Calculated properties

crystal & space group & case & theory & result \\
\hline
trigonal tellurium & - & - & r2SCAN+D3(BJ) & lowest optical phonon at the zone centre (negative if imaginary) 89.25 cm⁻¹ \\
hexagonal VWB4 & P-6m2, hexagonal & - & PET-OMat-S (machine-learned potential) & lowest optical phonon at the zone centre (negative if imaginary) 105.8 cm⁻¹ \\
cubic LuScAl2O6 & Fm-3m, cubic & - & DFT-PBEsol & lowest optical phonon at the zone centre (negative if imaginary) -363.2 cm⁻¹; mean electronic relative permittivity 5.601 \\
wurtzite GaN & P63mc & +3% shear strain between [1-100] and [0001] & PET-OMat-S (machine-learned potential) & lowest optical phonon at the zone centre (negative if imaginary) 139.2 cm⁻¹ \\